crystal & space group & theory & remark & result \\
\hline
MgPb3Se3Te & R3m & r²SCAN & - & lowest optical phonon at the zone centre (negative if imaginary) 34.88 cm⁻¹ \\
cubic calcium metagermanate perovskite & Pm-3m & r²SCAN & - & lowest optical phonon at the zone centre (negative if imaginary) 134.5 cm⁻¹; mean electronic relative permittivity 3.948; long-wavelength refractive index (mean over directions) 1.987; birefringence (extraordinary less ordinary index) 0.000 \\
Mg2Pb2SeTe3 & P-4m2 & r²SCAN & - & lowest optical phonon at the zone centre (negative if imaginary) -27.34 cm⁻¹ \\
FeMn4 & I4/m & MEAM (force field) & not the ground state & lowest optical phonon at the zone centre (negative if imaginary) 145.8 cm⁻¹ \\